{"formula": "NaLi3O4", "sg": "P-1, triclinic", "case": "ordered P-1 structure with 56% unlike-atom pairs", "xc": "DFT-LDA", "remark": "doubtful: it includes the strain energy of another functional's geometry", "E − E(Cm ordering) [meV atom⁻¹]": -38.37}
{"formula": "Sn2S3Se", "sg": "P-1, triclinic", "xc": "MACE-MPA-0+D3(BJ) (machine-learned potential)", "E − E(Cm ordering) [meV atom⁻¹]": -3.536}
{"formula": "AgAlSeSO8", "sg": "C2/m, monoclinic", "case": "ordered C2/m structure with 0% unlike-atom pairs", "xc": "HSE", "E − E(Cm ordering) [meV atom⁻¹]": 2.067}
{"formula": "BaNa2GeSSe3", "sg": "Cmc21, orthorhombic", "xc": "mBEEF", "remark": "doubtful: it includes the strain energy of another functional's geometry", "E − E(Cm ordering) [meV atom⁻¹]": 3.333}
{"formula": "MgHgSe2", "sg": "Cc, monoclinic", "xc": "GGA-PBEsol", "E − E(Cm ordering) [meV atom⁻¹]": 0.260}
{"formula": "LiCu2TaSeS3", "sg": "C2, monoclinic", "xc": "r²SCAN", "E − E(Cm ordering) [meV atom⁻¹]": 1.305}
{"formula": "Ag2CdSiS3Te", "sg": "Pm, monoclinic", "xc": "r²SCAN0", "remark": "doubtful: it includes the strain energy of another functional's geometry", "E − E(Cm ordering) [meV atom⁻¹]": -0.296}
{"formula": "Ag3AuSb4Te4", "sg": "P1, triclinic", "case": "P1 ordered phase", "xc": "HSE", "remark": "doubtful: it includes the strain energy of another functional's geometry", "E − E(Cm ordering) [meV atom⁻¹]": -0.473}
{"formula": "K3NbO2SeS", "sg": "Cmm2, orthorhombic", "xc": "LAK", "remark": "doubtful: it includes the strain energy of another functional's geometry", "E − E(Cm ordering) [meV atom⁻¹]": 1.854}
{"formula": "Si2S3Se", "sg": "P1", "case": "P1 order", "xc": "r²SCAN+D3(BJ)", "E − E(Cm ordering) [meV atom⁻¹]": 0.065}
{"formula": "Cd2Zn2Hg2S3Se3", "sg": "P1, triclinic", "case": "ordered P1 structure with 75% unlike-atom pairs", "xc": "HSE", "remark": "doubtful: it includes the strain energy of another functional's geometry", "E − E(Cm ordering) [meV atom⁻¹]": -10.57}
{"formula": "CaMgAg3AuIn2", "sg": "R3m, rhombohedral", "case": "ordered R3m structure with 17% unlike-atom pairs", "xc": "DFT-LDA", "remark": "doubtful: it includes the strain energy of another functional's geometry", "E − E(Cm ordering) [meV atom⁻¹]": -3.302}
{"formula": "In2AsP", "sg": "Pmc21, orthorhombic", "xc": "DFT-LDA", "remark": "doubtful: it includes the strain energy of another functional's geometry", "E − E(Cm ordering) [meV atom⁻¹]": -2.166}
{"formula": "Mg2Cd2ZnS5", "sg": "P1, triclinic", "case": "ordered P1 structure with 50% unlike-atom pairs", "xc": "HSE", "E − E(Cm ordering) [meV atom⁻¹]": 1.714}
{"formula": "InAl4AsPSb3", "sg": "P1, triclinic", "case": "ordered P1 structure with 80% unlike-atom pairs", "xc": "LAK", "remark": "doubtful: it includes the strain energy of another functional's geometry", "E − E(Cm ordering) [meV atom⁻¹]": -0.578}
{"formula": "Sc2AlNbO7", "sg": "C2/m, monoclinic", "case": "ordered C2/m structure with 0% unlike-atom pairs", "xc": "HSE12", "remark": "doubtful: it includes the strain energy of another functional's geometry", "E − E(Cm ordering) [meV atom⁻¹]": 91.01}
{"formula": "AgCd2AlSe4", "sg": "P1, triclinic", "case": "ordered P1 structure with 58% unlike-atom pairs", "xc": "HSEsol", "remark": "doubtful: it includes the strain energy of another functional's geometry", "E − E(Cm ordering) [meV atom⁻¹]": -10.50}
{"formula": "In4AlP3SbAs", "sg": "Cm, monoclinic", "case": "ordered P1 structure with 67% unlike-atom pairs", "xc": "r²SCAN", "E − E(Cm ordering) [meV atom⁻¹]": 3.625}
{"formula": "FeCo3Pd", "sg": "P1, triclinic", "case": "P1 ordered phase", "xc": "HSE", "remark": "doubtful: it includes the strain energy of another functional's geometry", "E − E(Cm ordering) [meV atom⁻¹]": -2.007}
{"formula": "ZrTi3B2", "sg": "P1, triclinic", "case": "ordered P1 structure with 46% unlike-atom pairs", "xc": "OFR2", "remark": "doubtful: it includes the strain energy of another functional's geometry", "E − E(Cm ordering) [meV atom⁻¹]": 1.698}
{"formula": "Cu3AsSeS3", "sg": "Aem2", "xc": "vdW-DF2", "remark": "doubtful: it includes the strain energy of another functional's geometry", "E − E(Cm ordering) [meV atom⁻¹]": 0.500}
{"formula": "In3AlAs4", "sg": "Pm, monoclinic", "case": "ordered P1 structure with 42% unlike-atom pairs", "xc": "GGA-PBEsol", "E − E(Cm ordering) [meV atom⁻¹]": -2.626}
{"formula": "BeZnSe2", "sg": "Cm, monoclinic", "xc": "PBEsol+D3(BJ)", "remark": "doubtful: it includes the strain energy of another functional's geometry", "E − E(Cm ordering) [meV atom⁻¹]": 23.52}
{"formula": "NbMoWPt2Si6", "sg": "P1", "case": "P1 order with 0% unlike pairs", "xc": "GGA-PBEsol", "E − E(Cm ordering) [meV atom⁻¹]": -2.835}